DFT results

formula & symmetry & functional & result \\
\hline
NaSn2SbBr8 & P2/m & r2SCAN+rVV10 & n(Br 4p) per atom summed over filled states 5.4; occupied Br 4p band center relative to the valence band maximum -2.79 eV \\
CsNd2Ag3Te5 & Cmcm & r2SCAN+rVV10 & n(Cs 5p) per atom summed over filled states 6.0; occupied Cs 5p band center relative to the valence band maximum -8.64 eV; n(Ag 4d) per atom summed over filled states 9.9; occupied Ag 4d band center relative to the valence band maximum -4.28 eV; n(Nd 5d) per atom summed over filled states 2.0; n(Te 5s) per atom summed over filled states 1.8 \\
La4CuAu2Sb8 & I-42m & r2SCAN+rVV10 & n(Au 5d) per atom summed over filled states 9.6; occupied Au 5d band centre relative to E$_{F}$ -5.05 eV; n(Sb 5s) per atom summed over filled states 1.6; occupied Sb 5s band centre relative to E$_{F}$ -9.21 eV; n(Sb 5p) per atom summed over filled states 3.5; occupied Sb 5p band centre relative to E$_{F}$ -2.54 eV \\
NiO$_{6}$SbZn$_{2}$ & P2$_{1}$/m & r2SCAN+U & n(Zn 3d) per atom summed over filled states 9.9; occupied Zn 3d band center relative to the valence band maximum -4.63 eV; n(Ni 3d) per atom summed over filled states 8.0; occupied Ni 3d band center relative to the valence band maximum -3.33 eV; n(Sb 5s) per atom summed over filled states 0.7; occupied Sb 5s band center relative to the valence band maximum -8.57 eV \\
Sr$_{2}$Ag$_{4}$In$_{3}$Al intermetallic & P-4m2 & r2SCAN & n(Ag 4d) per atom summed over filled states 9.8; occupied Ag 4d band centre relative to E$_{F}$ -5.16 eV; n(In 5s) per atom summed over filled states 1.5; occupied In 5s band centre relative to E$_{F}$ -5.60 eV; n(In 5p) per atom summed over filled states 2.6; occupied In 5p band centre relative to E$_{F}$ -2.19 eV \\
yttrium iridium arsenide Y$_{2}$IrAs & Amm2 & r2SCAN & n(Y 4d) per atom summed over filled states 2.0; occupied Y 4d band centre relative to E$_{F}$ -2.30 eV; n(Ir 5d) per atom summed over filled states 8.2; occupied Ir 5d band centre relative to E$_{F}$ -1.99 eV; n(As 4s) per atom summed over filled states 1.5; occupied As 4s band centre relative to E$_{F}$ -11.07 eV \\
La4Ru2Ag5 & P2/m & r2SCAN & n(Ag 4d) per atom summed over filled states 9.8; occupied Ag 4d band centre relative to E$_{F}$ -4.98 eV \\
La2Sn2O7 & Fd-3m & r2SCAN & n(Sn 5p) per atom summed over filled states 0.9; occupied Sn 5p band center relative to the valence band maximum -3.23 eV; n(O 2p) per atom summed over filled states 4.9; occupied O 2p band center relative to the valence band maximum -1.70 eV \\
Hf4ZnPN2 & P-6m2 & r2SCAN & n(N 2p) per atom summed over filled states 4.1; occupied N 2p band centre relative to E$_{F}$ -5.64 eV \\
La$_{12}$Co$_{5}$Sn intermetallic & Immm & r2SCAN & n(La 5d) per atom summed over filled states 2.3; occupied La 5d band centre relative to E$_{F}$ -1.55 eV; n(La 4f) per atom summed over filled states 0.2; occupied La 4f band centre relative to E$_{F}$ -1.30 eV; n(Co 3d) per atom summed over filled states 7.9; occupied Co 3d band centre relative to E$_{F}$ -1.72 eV \\
Hf$_{2}$NbFe$_{8}$Al intermetallic & R3m & r2SCAN & n(Al 3p) per atom summed over filled states 2.6; occupied Al 3p band centre relative to E$_{F}$ -3.43 eV \\
CaLa3Ag2 & Pmc21 & r2SCAN & n(La 5d) per atom summed over filled states 2.4; occupied La 5d band centre relative to E$_{F}$ -1.18 eV; n(La 4f) per atom summed over filled states 0.1; occupied La 4f band centre relative to E$_{F}$ -1.18 eV; n(Ag 4d) per atom summed over filled states 9.7; occupied Ag 4d band centre relative to E$_{F}$ -5.11 eV \\
WMo intermetallic & C2/m & r2SCAN & n(W 5d) per atom summed over filled states 4.9; occupied W 5d band centre relative to E$_{F}$ -3.17 eV; n(Mo 4d) per atom summed over filled states 5.2; occupied Mo 4d band centre relative to E$_{F}$ -3.06 eV \\
Sc3ZrBi4 & Cmmm & r2SCAN+rVV10 & n(Sc 3d) per atom summed over filled states 1.8; occupied Sc 3d band centre relative to E$_{F}$ -2.42 eV; n(Zr 4d) per atom summed over filled states 3.0; occupied Zr 4d band centre relative to E$_{F}$ -2.64 eV; n(Bi 6s) per atom summed over filled states 1.7; occupied Bi 6s band centre relative to E$_{F}$ -11.47 eV \\
bismuth scandium tantalum oxide BiScTaO$_{6}$ & P4$_{2}$nm & r2SCAN & n(Bi 6s) per atom summed over filled states 1.5; occupied Bi 6s band centre relative to E$_{F}$ -8.58 eV; n(Bi 6p) per atom summed over filled states 1.1; occupied Bi 6p band centre relative to E$_{F}$ -5.00 eV; n(Sc 3d) per atom summed over filled states 1.1; occupied Sc 3d band centre relative to E$_{F}$ -3.75 eV \\
Mn$_{2}$WAl intermetallic & P4/mmm & r2SCAN & n(Mn 3d) per atom summed over filled states 5.8; occupied Mn 3d band centre relative to E$_{F}$ -2.35 eV; n(W 5d) per atom summed over filled states 5.1; occupied W 5d band centre relative to E$_{F}$ -2.74 eV; n(Al 3p) per atom summed over filled states 2.6; occupied Al 3p band centre relative to E$_{F}$ -3.58 eV \\